crystal  space group  theory  ΔHf [eV atom⁻¹]
Si4 Ti3 Zr2  P2₁/c, #14  DFT (r2SCAN)  -0.97